rev-vdW-DF2//r2SCAN+rVV10 run on TiN(100) clean surface, reaction SiCl4 → SiCl3* + Cl* (dissociative adsorption), 1.16 nm² slab cell (remark: not checked against measurements) finished: adsorption energy before reaction (negative if bound) = -1.91 eV, reaction energy (from the separated reactants to the product) = -2.17 eV, reaction energy (from the separated reactants to the product, at the best site found) = -2.38 eV
PW6B95-D3(BJ)//ωB97X-D3(BJ) run on MoOF4 + TiCl4 → MoOClF3 + TiCl3F (gas-phase ligand exchange) (remark: not checked against measurements) finished: reaction enthalpy at 298 K = -6.0 kJ/mol
RPBE on r2SCAN geometries run on cubic CoSi2 in Fm-3m, Pd atom occupying a Si lattice site (remark: not checked against measurements) finished: solution energy (against bulk Pd and bulk Si) = 1.16 eV
harmonic transition-state theory on optB88-vdW//rev-vdW-DF2 run on reaction Ru(C6H6)(chd)* + O* → Ru(cyclo[CH2CHCHCHCHCH])(C6H6)* + OH* on Ru(10-11), chd: 1,3-cyclohexadiene (remark: the same calculation in rev-vdW-DF2 missed its lab check on barriers; an adsorbate's ring lies on the surface, and has nearly left its metal) finished: log10 of the backward rate constant in s⁻¹ (300 °C, per site at unit coverages) = -29.2
r2SCAN run on hexagonal TaN in P-6m2, vacancy-mediated migration of Ir, occupying the N lattice site, associated with a missing N atom (remark: not checked against measurements; activation energies built on it missed their lab check) finished: migration barrier (within the (001) plane) = 4.12 eV, upper bound on the migration barrier (in all three dimensions) = 4.57 eV, top of the highest hop in which the guest moves (above the lowest guest-vacancy pair) = 4.12 eV
r2SCAN-D4/SMD//B3LYP-D4 run on H3PO4 etching of the Si–O bond of Si(CH3)2–O in the cyclic cluster Si(CH3)2O(SiH2O)2 modelling a low-k organosilicate, in aqueous solution, 3 added explicit waters, c(etchant) = 1 mol/L, associative path instead of the lowest path located (remark: this method missed its lab check) finished: Gibbs energy barrier at 25 °C (largest rise from the reactants or any minimum reached first) = 101.8 kJ/mol
HSE06 run on an O vacancy with added N near the interface of amorphous Al2O3 on ZnO(11-20), 0.5 Å into the ZnO from interface 1 (remark: one site in one model; this method missed its lab check) finished: isotropic N-14 hyperfine coupling of the atom with the most spin (charge state +2) = 30.1 MHz
r2SCAN on r2SCAN+rVV10 geometries run on hydroxylated (-111) surface of monoclinic ZrO2 with 4.5 bridging OH groups per nm², surface Zr atom (bonded to 7 O and H; 1.2 Å below the adsorbate-free surface's top heavy atom) beside intact adsorbed SiH2(NHtBu)2, surface coverage 0.75 nm⁻² (remark: a bond of the surface opens) finished: Bader charge of Zr (ground state) = 2.67 e, Bader charge of Zr (with the core hole, counting its charge) = 2.69 e
HSE06 ΔSCF on r2SCAN geometries run on amorphous Ga2O3 (a-Ga2O3), O atom (of a hydroxyl; neighbours Ga at 1.91 Å (which has 3 O), Ga at 2.00 Å (5 O); H at 0.963 Å; 0.96 Å from the defect) at interstitial H (charge -1; as a hydroxyl; nearest metals Ga at 2.5 Å, Ga at 2.6 Å, Ga at 3.1 Å, Ga at 3.1 Å and Ga at 3.2 Å) (remark: a learned potential made the glass; metals trap two of the electrons; includes a lasting rearrangement of the glass; without the cell's charged background, about 0.2 eV higher per unit of positive charge) finished: core-level O 1s binding-energy shift (relative to its element's mean in the defect-free film) = 0.36 eV
r2SCAN+rVV10 run on (101)-oriented alpha-cristobalite SiO2 with 4.9 Q3 Si-OH surface sites per nm², band of the symmetric N-C stretch of CH3 bonded to N (2 modes per cell) at the reacting site after the step O-H* + HfCp(NMe2)3 → O-Hf(C5H5)(NMe2)2* + HNMe2, lateral cell size 1.6 nm² (remark: such values missed their lab check in r2SCAN+rVV10; the product may have lower forms) finished: harmonic wavenumber of the band's lowest mode = 938 cm-1, harmonic wavenumber of the band's highest mode = 963 cm-1, harmonic wavenumber (as seen by a field normal to the surface) = 938 cm-1, harmonic wavenumber (as seen by a field parallel to the surface) = 948 cm-1
r2SCAN run on cubic Y2O3, Ge atom occupying an Y lattice site adjacent to a Ge atom occupying an Y lattice site, defect charge 0, 6-fold Y site (Y–O 2.25–2.33 Å) and 6-fold Y site (Y–O 2.28 Å) (remark: such values missed their lab check) finished: initial-state O 1s binding-energy shift from the perfect crystal (one atom 3.5 Å from the defect's centre) = -0.51 eV, initial-state O 1s binding-energy shift from the perfect crystal (one atom 3.6 Å from the defect's centre) = 0.97 eV, initial-state O 1s binding-energy shift from the perfect crystal (one atom 3.8 Å from the defect's centre) = 0.40 eV, initial-state O 1s binding-energy shift from the perfect crystal (one atom 4.4 Å from the defect's centre) = -0.74 eV
DD-RSH-CAM run on WO3 in P21/c, Be on W's site (remark: this charge state isn't settled) finished: distance from the Be atom to its nearest neighbour, O (charge +2) = 1.51 Å, displacement of the Be atom from the lattice site (charge +2) = 1.21 Å, distance from the Be atom to its nearest neighbour, O (charge +1) = 1.56 Å, displacement of the Be atom from the lattice site (charge +1) = 0.98 Å, distance from the Be atom to its nearest neighbour, O (charge -1) = 1.56 Å, displacement of the Be atom from the lattice site (charge -1) = 0.79 Å
HSE06 on r2SCAN geometries run on a-In–Ga–Zn–O with cation ratio In:Ga:Zn = 1:4:1, O atom (bonded to 1 In and 2 Ga; 2.57 Å from the defect) at an O vacancy holding two H (charge +2; as one H on metal and a hydroxyl; the missing O was bonded to 3 Ga; nearest metals Ga at 1.5 Å, Zn at 2.9 Å, Ga at 3.0 Å, Ga at 3.0 Å and Ga at 3.0 Å) (remark: such values missed their lab check; a learned potential made the glass; includes a lasting rearrangement of the glass) finished: quadrupole coupling C_Q of ¹⁷O = 5.68 MHz
ωB97M-V/SMD//B3LYP-D4 run on TS3 of aqueous Si-N bond cleavage in SiF3-N(CH3)2 (a SiCN cluster model) by HF with H3O⁺, 3 further explicit waters, etchant at 1 mol/L, its parts already together, associative path; at this point: Si-N breaks and H transfer finished: Si-N Wiberg bond order (bond to the leaving group) = 0.12, intrinsic atomic orbital charge on the central Si = 2.04 e, intrinsic atomic orbital charge on the leaving N = -0.52 e
rev-vdW-DF2 run on CH3I adsorbed on the Si-terminated Mo5Si3(110) surface (remark: this method missed its lab check) finished: adsorption energy (negative if bound) = -0.91 eV, formation energy (against CH4(g), HI(g) and H2(g)) = -0.25 eV
r2SCAN run on amorphous gallium zinc oxide with an atomic Ga:Zn ratio of 1:2, Zn atom (bonded to 4 O; 2.62 Å from the defect) at an O vacancy holding two H (charge +2; as one H on metal and a hydroxyl; the missing O was bonded to 1 Ga and 3 Zn; nearest metals Ga at 1.7 Å, Zn at 2.1 Å, Zn at 2.3 Å, Zn at 2.9 Å and Ga at 3.4 Å) (remark: such values missed their lab check; a learned potential made the glass) finished: quadrupole coupling C_Q of ⁶⁷Zn = 24.9 MHz, field-gradient asymmetry η = 0.86
r2SCAN+rVV10 run on non-crystalline LaAlO3, one H2O molecule, static geometry at the minimum-energy site of one simulation cell, centre 2.26 Å from the closest atom of the guest-free glass, closest contact H···O = 1.44 Å (remark: a learned potential made the glass; for the intact gas, which may also react with the glass; a lower site may be missing) finished: harmonic wavenumber of the guest with the glass held still (highest mode) = 3110 cm-1, harmonic wavenumber of the guest with the glass held still (2nd highest mode) = 2340 cm-1, harmonic wavenumber of the guest with the glass held still (3rd highest mode) = 1660 cm-1, harmonic wavenumber of the guest with the glass held still (4th highest mode) = 1160 cm-1, harmonic wavenumber of the guest with the glass held still (5th highest mode) = 1000 cm-1, harmonic wavenumber of the guest with the glass held still (6th highest mode) = 900 cm-1
r2SCAN+rVV10 run on H2 adsorbed on fluorinated anatase TiO2(101), with 5.2 terminal F and 5.2 bridging F per nm², coverage 0.86 per nm², intact finished: net Bader charge on the adsorbate = 0.01 e, vacuum level shift on adsorption = -0.01 eV
HSE06 run on Aurivillius-phase SrBi2Ta2O9 in Cmc21, interstitial Mn (remark: a lower state may be missing; the carriers may be the host's own; a charge may not be stable; a further charge may be stable; this method missed its lab check) finished: highest stable charge = 7 e
binary-encounter-Bethe (BEB) theory on G0W0 levels//ωB97X-D3(BJ) run on gaseous ZnEt(OEt), name: ethoxo(ethyl)zinc (remark: not checked against measurements) finished: electron-impact ionization rate coefficient (Maxwellian electrons, kT = 2 eV) = 3.6e-16 m³/s, electron-impact ionization rate coefficient (Maxwellian electrons, kT = 3 eV) = 3e-15 m³/s, electron-impact ionization rate coefficient (Maxwellian electrons, kT = 5 eV) = 2e-14 m³/s, electron-impact ionization rate coefficient (Maxwellian electrons, kT = 10 eV) = 1.1e-13 m³/s
r2SCAN with HSE06 band edges run on tetragonal ordered In0.5Al0.5P in P-4m2, Mg interstitial, best-case growth conditions for incorporation, μ_Mg = -0.87 eV with the elemental standard state as zero (remark: a lower state may be missing; the guest may have taken a host atom's site; not checked against measurements) finished: formation energy with Fermi level at valence band top (charge 0) = 3.53 eV
r2SCAN+rVV10 run on clean Ta(110), band of the bend of CH bonded to two C and two Ta (mixed with the skeletal bend at CH bonded to two C and two Ta; the 8th highest in wavenumber of 9 such; one mode per cell) at the reacting site after the step RuCp2 → Ru(C5H5)* + C5H5*, lateral cell size 1.2 nm² (remark: such values missed their lab check in r2SCAN+rVV10; the product may have lower forms) finished: harmonic wavenumber = 767 cm-1
r2SCAN-D4/SMD//B3LYP-D4 run on Si–O bond-breaking reaction of the HF2⁻ anion with the titanium silicate cluster Si(OH)3-OTi(OH)3 in water, microsolvated by 3 extra waters, 1 mol/L etchant, associative route (remark: this method missed its lab check; the metal has fewer neighbors than in many solids, so may react far more easily than its film; the metal may hold too few waters; forms with a further bridge, which can be much lower, were left out) finished: Gibbs energy barrier at 25 °C (largest rise from the reactants or any minimum reached first) = 39.8 kJ/mol, log10 of the Eyring rate per bond in s⁻¹ (25 °C, 1 mol/L of etchant) = 5.8
RPBE on rescaled r2SCAN geometries run on cubic Mo in Im-3m, Mn_Mo + H_i defect complex, 108-atom host supercell (remark: not checked against measurements; the functionals find different magnetic states) finished: binding energy (of the most stable configuration found, positive if they attract) = 0.264 eV
LDA run on Eu-substituted Pbca Hf0.5Zr0.5O2 (antipolar orthorhombic), Eu/(all cations) = 6.25%, compensating O vacancy site fraction = 1.56%, stress-free, Hf15Zr15Eu2O63 SQS supercell, one configuration (remark: not checked against measurements) finished: energy relative to the polar Pca21 phase = -11.3 meV per formula unit
LAK on r2SCAN geometries run on a-In–Ga–Zn–O with cation ratio In:Ga:Zn = 1:1:2, Zn atom (bonded to 4 O at 1.90 to 2.05 Å) (the higher in coupling of 2 such), quenched structure 7, no defects (remark: such values missed their lab check; a learned potential made the glass) finished: quadrupole coupling C_Q of ⁶⁷Zn = 20.6 MHz
r2SCAN+rVV10 run on otherwise H-terminated InN(0001), reaction NH2* + H* → NH3(g) (recombinative desorption) at two neighbouring top atoms (In-NH2 and In-H), θ(H) = 3/4, in-plane cell area 1.30 nm² (remark: the surface rearranged as it relaxed) finished: zero-point correction to the activation barrier = -0.08 eV, zero-point correction to the reaction energy (to the separated products) = 0.02 eV
RPBE//PBE0-D3(BJ) run on the gas-phase reaction Zn(C2H5)2 → ZnH(C2H5) + C2H4 (remark: the same calculation in ωB97M-V missed its lab check on main-group barriers) finished: activation enthalpy at 298 K (one step) = 180.0 kJ/mol
rev-vdW-DF2 run on CH3N(CH)CH2/Pt(111) finished: shortest bond from adsorbate C to surface Pt = 1.93 Å, longest C-N bond length within the adsorbate = 1.48 Å
rev-vdW-DF2 run on CH2 adsorbed on Ru/Si-terminated CsCl-type RuSi(110) precovered with 8.2 CH3 per nm², simulation cell of 0.97 nm² in the surface plane (remark: this method missed its lab check on clean surfaces; the surface itself rearranges) finished: formation energy (against CH4(g) and H2(g)) = 1.53 eV, change in adsorption energy from the clean surface (positive if weaker) = 0.27 eV
r2SCAN ΔSCF run on AlAs, Si atom occupying an Al lattice site adjacent to a Be atom occupying an Al lattice site, charge 0, atom: Si with 4 As at 2.38 to 2.41 Å, part of the defect (remark: such values missed their lab check; one k-point can split like atoms by about 0.3 eV; the frozen core may make Si's shifts 10 to 20% too large; less sure, as charge may have moved towards the hole) finished: core-level Si 2p binding-energy shift (relative to Si on Al's site at charge +1) = -0.36 eV, final-state (screening) part of the Si 2p shift (relative to Si on Al's site at charge +1) = 0.01 eV
HISS run on hexagonal La2O3, Ge atom occupying a La lattice site, net spin moment: 1 μB for charge -2, 0 μB for charge -3 (remark: one charge is never the lowest (negative U); it has rearranged away from the named sites; this method missed its lab check) finished: transition level above valence band (-2/-3) = 4.80 eV, transition level below conduction band (-2/-3) = 1.09 eV